First-principles data

rocksalt HfN [Fm3̄m, #225], compare: structure | PBEsol against the same structure relaxed again | E − E_ref (PBEsol, ref: lower-energy structure in the trial report): 19 meV atom⁻¹